Simulation summary

orthorhombic B<sub>10</sub>Nd<sub>2</sub>Ni in No. 55 was studied in r2SCAN, where its formation energy from the elements equals -0.6 eV atom⁻¹.